organosilicate glass (SiCOH) with 25% of its bridges as Si-CH2-Si (Si32C16O48H32 model), one CH4 molecule, at one cell's bottleneck, centred 1.63 Å from the nearest atom of the undisturbed glass, closest contact H to H 1.97 Å by r²SCAN+rVV10 (remark: not checked against measurements; the glass is a bond-switching model; one of the path's saddles is unconfirmed, so the barrier may be too low) → bottleneck energy of the easiest permeation path through the glass, relative to the permeant in vacuum 0.34 eV, migration barrier from the lowest-energy site to the highest saddle point on the most favorable path through the glass 0.65 eV, zero-point energy correction to the permeation barrier 0.09 eV
single gas-phase pair of neutral C and I atoms, lowest electronic state found, spin-unrestricted by scalar-relativistic r²SCAN → expectation value of S² at a separation of 0.2 Å 0.75, expectation value of S² at a separation of 0.25 Å 0.76, expectation value of S² at a separation of 0.3 Å 0.76, expectation value of S² at a separation of 0.35 Å 0.76, expectation value of S² at a separation of 0.4 Å 3.75, expectation value of S² at a separation of 0.45 Å 3.75
amorphous SiO2 with 4.1 OH per nm², reaction O-H* + HfCl4 → O-HfCl3* + HCl at a full inhibitor layer of (3-aminopropyl)triethoxysilane (bound by APTES + H* → SiC7H18NO2* + C2H6O; 1.4 per nm²), 1.45 nm² cell by optB88-vdW//r²SCAN+rVV10 (remark: not checked against measurements; one patch of a glass that a learned potential made; the slab has a lower form) → net reaction energy with reactants and products at infinite separation -0.54 eV
amorphous TiO2 with 4.1 OH/nm², reaction O-H* + HfCl4 → O-HfCl3* + HCl at a full inhibitor layer of trimethoxy(propyl)silane (bound by Si(nPr)(OMe)3 + H* → SiC5H13O2* + CH4O; 2.0 per nm²), 1.46 nm² cell, gas at 10 Pa by transition-state theory on rev-vdW-DF2//r²SCAN+rVV10 (remark: not checked against measurements; from a constrained structure, not a true saddle; one patch of a glass that a learned potential made; the rate leaves out the wait in a deeper state, so may be far too fast; the top may be a constrained point on the way into the layer; with estimated vibrations) → log10 of the net rate per site in s⁻¹ at 150 °C, ignoring competing reactions 1.2, log10 of the net rate per site in s⁻¹ at 250 °C, ignoring competing reactions 0.8, log10 of the net rate per site in s⁻¹ at 350 °C, ignoring competing reactions 0.5
amorphous InGaZnO4, Ga atom (with a share of the trapped electrons; neighbours O at 1.90, 1.91 and 1.95 Å; nearest metal In at 2.95 Å; 1.38 Å from the defect) at an O vacancy (charge 0; the missing O was bonded to 3 In and 1 Ga; nearest metals Ga at 1.4 Å, In at 1.9 Å, In at 2.2 Å, In at 2.6 Å and Ga at 3.4 Å) by DFT (r2SCAN) (remark: a learned potential made the glass) → change in s-orbital occupation in the atomic sphere relative to the same atom in the defect-free structure 0.09
the reactant complex of the gas-phase reaction HfCl4 + SiH(OSiH3)3 → HfHCl3 + SiCl(OSiH3)3, singlet; second reactant: a molecular model of a hydride; surface modeled: silica by PBE0-D3(BJ)//ωB97X-D3(BJ) (remark: not checked against measurements) → ΔH(298 K) relative to separated reactants -48.2 kJ mol⁻¹
bare (110) face of molybdenum, Mo(CO)6 adsorbed on a full inhibitor layer of pivalic acid (bound by tBuCOOH → C5H9O* + O* + ½ H2; 2.6 per nm²), 1.54 nm² cell by optB88-vdW//r²SCAN+rVV10 (remark: not checked against measurements) → adsorption energy of the intact molecule, negative when bound -0.54 eV
GaAs [F-43m], ordered alloy with Mg on 1 of 8 Ga sites, neutral Ga7MgAs8 cell of symmetry F-43m, in shear on (111) along [11-2], other stresses relaxed by DFT (r2SCAN) → stored elastic energy under 21% shear deformation 72.7 meV atom⁻¹, stored elastic energy under 24.5% shear deformation 95.9 meV atom⁻¹, stored elastic energy under 28% shear deformation 120.6 meV atom⁻¹, stored elastic energy under 31.5% shear deformation 146.3 meV atom⁻¹, stored elastic energy under 33.2% shear deformation 159.1 meV atom⁻¹, stored elastic energy under 35% shear deformation 171.2 meV atom⁻¹
dissociative electron attachment to gas-phase ZrF2Cl2 yielding ZrFCl2⁻ + F by PBE0-D3(BJ)//ωB97X-D3(BJ) (remark: not checked against measurements; a ground state's spin is unsure) → thermodynamic threshold (T = 0 K) 5.30 eV
RuI2(CO) → RuI2 + CO (gas phase) by B2GP-PLYP-D3(BJ)//ωB97X-D3(BJ) (remark: not checked against measurements) → ΔE_diss(0 K) 1.75 eV
a-SiC:H with 42 at.% H (modeled as Si40C44H60), reaction Si-CH3 + H2 → Si-H + CH4 of one molecule with one Si-CH3 bond, at one 1.88 Å bond picked as typical, with the attacked Si bonded to 4 C, and the leaving C to 3 H and 1 Si at angles of 106°, 108° and 120° to the bond, with the molecule beside it, before it reacts by r²SCAN+rVV10 (remark: the glass is a bond-switching model) → Si(attacked)–C(leaving) distance 1.88 angstrom, interatomic distance from the attacked Si center to the attacking H of the reacting molecule 4.12 angstrom, internuclear distance r between the attacking and transferred H atoms of the molecule 0.75 angstrom, distance between the leaving C and the transferred H 3.54 angstrom
AlN with 16.7% cation-site Gd doping in the layered-hexagonal (h-BN-type) phase, layers held planar, clamped to the wurtzite phase's (0001) plane at +1% biaxial strain, one quasi-random Al40Gd8N48 cell by DFT (LDA) (remark: the same calculation in HSE06 missed its lab check; 4f levels left out) → computed E_gap (counting any defect levels) 1.8 eV
the reaction Ni(iPr-amd)2(g) + 4 SiH2I2(g) → NiSi2(s) + 2 CH3CH(CH3)NC(CH3)NC(CH3)CH3(g) + 2 SiI4(g) + 5 H2(g), iPr-amd: N,N'-diisopropylacetamidinate by ωB97M(2) with measured sublimation enthalpies and rev-vdW-DF2's formation energy of the solid (remark: the same calculation in ωB97M-V missed its lab check) → ΔH(298 K) of reaction -0.48 eV
Ge in place of one N atom 4.8 Å below the N-terminated ε-TaN(10-11) surface by rev-vdW-DF2 → Ge height above the topmost atoms of the clean surface -4.75 angstrom, Ge off-centering distance 0.14 angstrom, Ge–Ta NN distance 2.30 angstrom, Ge Bader charge -0.90 e, largest atomic displacement in the host lattice 0.34 angstrom
6-atom Sn cluster on H-passivated Si(111) with one H per surface Si atom, lowest form found, unreacted with the surface by DFT-PBEsol (remark: the same calculation in r2SCAN+rVV10 missed its lab check; rests on an intact structure that is metastable against reacting with the surface; a cluster changed between flat and heaped in this method; the flat form isn't level) → adatom detachment energy (one atom, final state an isolated adatom) 2.83 eV, fragmentation energy into adsorbed clusters of 4 and 2 atoms 3.53 eV, fragmentation energy into adsorbed clusters of 3 and 3 atoms 3.76 eV
elementary step CH3C* + O* → CH2C* + OH* on Ru(10-11) by optB88-vdW//rev-vdW-DF2 (remark: the same calculation in rev-vdW-DF2 missed its lab check) → reaction barrier referenced to the separately adsorbed reactants 1.51 eV
AlH3I(ads) → AlH3(ads) + I(ads) on Al-terminated θ-phase CuAl2(001) by rev-vdW-DF2 (remark: this method puts whole depositions too far uphill) → reaction energy relative to isolated adsorbed species, without coadsorbate interactions 0.09 eV
gaseous SnCl(NH2), name: amidochlorotin by binary-encounter-Bethe (BEB) theory on Hartree-Fock orbitals with an ωB97M-V threshold (remark: not checked against measurements) → total cross section for ionization by electron impact at 10 eV 0.0611 Å², total cross section for ionization by electron impact at 12 eV 0.586 Å², total cross section for ionization by electron impact at 15 eV 2.14 Å², total cross section for ionization by electron impact at 20 eV 4.52 Å², total cross section for ionization by electron impact at 30 eV 7.49 Å², total cross section for ionization by electron impact at 50 eV 9.59 Å²
SiClOCH(CH3)2_ads → SiOCH(CH3)2_ads + Cl_ads on silicon-terminated TiSi2(111) with the C54 structure by r²SCAN+rVV10//rev-vdW-DF2 (remark: the same calculation in rev-vdW-DF2 missed its lab check) → activation barrier relative to the adsorbed reactant 0.70 eV
reaction 3 Ir(EtCp)(cod)(g) + 5 SiH2Cl2(g) → Ir3Si5(s) + 3 cyclo[C(CHCH3)CHCHCHCH](g) + 3 CHCCCH(g) + 6 C2H2(g) + 21/2 H2(g) + 10 HCl(g), cod: 1,5-cyclooctadiene by ωB97M(2) with measured sublimation enthalpies and rev-vdW-DF2's formation energy of the solid (remark: the same calculation in ωB97M-V missed its lab check) → ΔH(298 K) of reaction 35.04 eV
Al(CH3)2BrCl* → Al(CH3)2Br* + Cl* step on the Al-terminated γ-TiAl(110) slab by RPBE//rev-vdW-DF2 (remark: this method puts whole depositions too far uphill) → reaction energy relative to isolated adsorbed species, without coadsorbate interactions 0.19 eV
an O vacancy in amorphous In-Ga-Zn oxide (In:Ga:Zn = 1:1:2), 162-atom sample no. 6, Fermi level at the conduction band minimum, against ½O2 by HSE06 (relaxed in HSE06) (remark: a learned potential made the glass; not checked against measurements) → defect formation energy at the lowest-energy site, q = +2 2.76 eV, defect formation energy at the lowest-energy site, q = 0 2.65 eV
SiHCl3 on clean Si0.5Ge0.5(100), p(2×2) reconstruction with asymmetric (buckled) dimers, coverage 0.82 per nm², reacted: split into SiHCl2 (on Ge) and Cl (on Si), 1 Si-Cl bond opened by r²SCAN+rVV10 (remark: this method missed its lab check; one random arrangement of the alloy; other products may be lower) → adsorption energy of the reacted state relative to the gas-phase molecule (negative if exothermic) -2.12 eV
platinum [Fm-3m], N interstitial defect (N_i), most stable site, N next to 4 Pt, N taken from NH3 with release of H2 by RPBE on rescaled r²SCAN geometries (remark: the same calculation in r2SCAN missed its lab check on heats of solution; run without spin, though r2SCAN would give the crystal moments) → E_sol (no ZPE) 3.10 eV, ZPE-corrected solution energy (ZPE from r2SCAN) 2.72 eV